When a neutral Ge vacancy (site 1 of 3) in Sn3Ge3N8 (space group Pm) (28-atom cell, from the pure elements) is calculated with GGA-PBE (remark: doubtful: it includes the strain energy of another functional's geometry), the defect formation enthalpy ΔH_f is 8.11 eV.
We ran SevenNet-l3i5 (machine-learned potential) on a neutral N vacancy (site 3 of 6) in GaAl2N3 (space group Cm) (36-atom cell, from the pure elements) and found that its defect formation enthalpy ΔH_f is 5.77 eV.
We ran GGA-PBE on the neutral Sn vacancy (V_Sn) in a sheet of tin oxide SnO (36-atom supercell, O-rich conditions) and found that its defect formation enthalpy ΔH_f is 0.58 eV.
We ran r²SCAN on the neutral Al vacancy (V_Al) in rhombohedral AlLaO3 (vs. pure elements, 40 atoms/cell) (remark: doubtful: it includes the strain energy of another functional's geometry) and found that its defect formation enthalpy ΔH_f is 13.48 eV.
We ran RPBE on the neutral Fe vacancy (V_Fe) in potassium iron selenide KFeSe2 (space group C2/c) (vs. pure elements, 32 atoms/cell) (remark: doubtful: it includes the strain energy of another functional's geometry) and found that its defect formation enthalpy ΔH_f is 2.28 eV.
When a neutral Ta vacancy in TiTaRu2 (space group P4/mmm) (32-atom cell, from the pure elements) is calculated with r²SCAN, the defect formation enthalpy ΔH_f is 0.95 eV.
When neutral interstitial F (F_i) in ordered WS1.5Se0.5 (space group P3m1) (vs. pure elements, 24 atoms/cell) is calculated with rev-vdW-DF2, the defect formation enthalpy ΔH_f is 1.85 eV.
We ran DFT-LDA on the neutral C vacancy (V_C) (site 5 of 6) in C6Ge2Si7Sn (space group Pm) (vs. pure elements, 32 atoms/cell) (remark: doubtful: it includes the strain energy of another functional's geometry) and found that its defect formation enthalpy ΔH_f is 1.94 eV.
We ran PET-OMAD-S (machine-learned potential) on a neutral Hf vacancy in Hf2Au (space group I4/mmm) (under -0.75% of biaxial strain in the (001) plane, 27-atom cell, Hf-rich) and found that its defect formation enthalpy ΔH_f is 2.86 eV.
We ran r2SCAN+rVV10 on the neutral Mg vacancy (V_Mg) (site 1 of 2) in Mg2Y Laves phase (36-atom supercell, Y-rich conditions) (remark: doubtful: it includes the strain energy of another functional's geometry) and found that its defect formation enthalpy ΔH_f is 1.35 eV.
When the neutral B self-interstitial (B_i) in BCMo2 (space group R-3m) (vs. pure elements, 28 atoms/cell) is calculated with PET-OMat-S (machine-learned potential), the defect formation enthalpy ΔH_f is 0.45 eV.
When a neutral Ni vacancy in Na2NiAlF7 (space group Imma) (44-atom cell, from the pure elements) is calculated with r²SCAN (remark: doubtful: it includes the strain energy of another functional's geometry), the defect formation enthalpy ΔH_f is 5.71 eV.
When the neutral Au self-interstitial (Au_i) in strontium gold oxide SrAu2O4 (space group I41/a) (vs. pure elements, 28 atoms/cell) is calculated with optB88-vdW (remark: doubtful: it includes the strain energy of another functional's geometry), the defect formation enthalpy ΔH_f is 5.40 eV.
When the neutral Si vacancy (V_Si) (next to 4 Ni) in cobalt nickel silicide CoNi3Si8 (space group Cmmm) (vs. pure elements, 24 atoms/cell) is calculated with MACE-MPA-0 (machine-learned potential), the defect formation enthalpy ΔH_f is 1.01 eV.
When a neutral O interstitial in WMoN2 (space group P3m1) (32-atom cell, from the pure elements) is calculated with GGA-PBEsol, the defect formation enthalpy ΔH_f is 2.54 eV.
When the neutral Si vacancy (V_Si) (10-fold site) in ruthenium palladium silicide RuPdSi4 (space group R-3m) (vs. pure elements, 24 atoms/cell) is calculated with PET-OMat-S (machine-learned potential), the defect formation enthalpy ΔH_f is 1.28 eV.
We ran r²SCAN on the neutral Ti vacancy (V_Ti) in Ti-Ta-Re compound TiTaRe2 (space group Fm-3m) (vs. pure elements, 32 atoms/cell) and found that its defect formation enthalpy ΔH_f is 6.15 eV.
When the neutral Sb vacancy (V_Sb) (site 2 of 2) in NiO3Sb (space group R3) (vs. pure elements, 40 atoms/cell) is calculated with r²SCAN (remark: doubtful), the defect formation enthalpy ΔH_f is 1.63 eV.
When neutral antisite Pt on the Se sublattice (Pt_Se) (site 2 of 2) in Pt3S2Se4 (space group P-3m1) (vs. pure elements, 36 atoms/cell) is calculated with PBE+D3(BJ), the defect formation enthalpy ΔH_f is 0.99 eV.
We ran LAK on a neutral Ga vacancy (site 3 of 3) in Ga5AlSb6 (space group P2) (24-atom cell, from the pure elements) (remark: doubtful: it includes the strain energy of another functional's geometry) and found that its defect formation enthalpy ΔH_f is 2.34 eV.
We ran MACE-MPA-0+D3(BJ) (machine-learned potential) on a neutral Se vacancy (3-fold site) in CdBe4SSe4 (space group Imm2) (30-atom cell, from the pure elements) and found that its defect formation enthalpy ΔH_f is 3.61 eV.
When the neutral Zn vacancy (V_Zn) in MgO4SiZn (space group Imma) (vs. pure elements, 28 atoms/cell) is calculated with AM05 (remark: doubtful: it includes the strain energy of another functional's geometry), the defect formation enthalpy ΔH_f is 4.68 eV.
When the neutral O vacancy (V_O) (6-fold site) in lanthanum oxide La2O3 (space group P-3m1) (La-rich chemical potentials, 30 atoms per supercell, biaxial ε_∥ = -1% in (0001)) is calculated with GGA-PBEsol, the defect formation enthalpy ΔH_f is 0.62 eV.
When the neutral S vacancy (V_S) (next to 5 Ga and 1 Sb) in Ga3S4Sb (space group I4/mmm) (vs. pure elements, 32 atoms/cell) is calculated with PET-OMat-S (machine-learned potential), the defect formation enthalpy ΔH_f is 0.46 eV.